DFT results

formula, functional, remark, shortest distance to an Co atom at the bottom of the step [Å], Bader charge at the foot of the step [e], absolute Hirshfeld spin magnetic moment at the base of the step [Bohr magnetons]
single Nb adatom at a close-packed step of fcc Co(100), RPBE, "the adatom is metastable, as it's lower once it enters or rearranges the surface", 2.42, 0.77, 1.00